Calculated properties

monoclinic HfO2 in P21/c, C on O's site next to interstitial H, on the O site with 3 Hf neighbours at a mean 2.08 Å, net spin 0 μB at charge +1 and 1 μB at charge 0 | HSE06 (remark: it has rearranged away from the named sites; a lower electronic state was found; one charge is never the lowest (negative U); the carrier changes its orbital on the way; one vibration describes it poorly; from an extrapolated curve; such barriers missed their lab check, and real ones can be far lower) | classical electron-capture energy barrier from the crossing of the configuration-coordinate curves, initial charge +1: 0.18 eV | Marcus-theory energy barrier to electron capture, initial charge +1: 0.01 eV
β-N4Si3 in P6_3/m, Fe_i, spin-polarized, total moment 2 μB at charge state 0 and 3 μB at charge state -1, not the lowest-energy structure but a metastable one at charge state 0 | r2SCAN (remark: a lower electronic state was found; from an extrapolated curve; such barriers missed their lab check, and real ones can be far lower) | classical hole capture barrier at charge -1 from the configuration coordinate diagram: 0.74 eV